Computed values

We ran r2SCAN on Mg4 O3 Se1 (space group Pm-3m) (remark: doubtful: the cell and its end members may not have kept one structure) and found that its mixing enthalpy with respect to Fm-3m MgO and Fm-3m MgSe is 555.7 meV per atom.